Within HISS, an O vacancy with added NH near the interface of orthorhombic Hf0.5Zr0.5O2(100) on amorphous Al2O3 (0.0 Å into the amorphous Al2O3 from interface 1) (remark: one site in one model; a lower structure may be missing; not checked against measurements) is found to have a binding energy (positive if bound) relative to a free NH radical (Fermi level at mid-gap of orthorhombic Hf0.5Zr0.5O2) of 2.94 eV.